reaction Ir(EtCp)(CO)2* → Ir(CO)2* + (EtCp)* on Ir(111) precovered with 1.9 (EtCp) per nm², slab cell with a surface area of 1.61 nm² by rev-vdW-DF2 (remark: the barrier may be too high, as the path starts above the reactants' lowest state) -> transition-state Ir–C bond length for the bond being broken 2.60 angstrom, TS imaginary mode frequency with a frozen slab (absolute value) 182 cm^-1, transition-state net Bader charge of the adsorbate -0.60 e, ZPVE correction to the forward barrier height -0.06 eV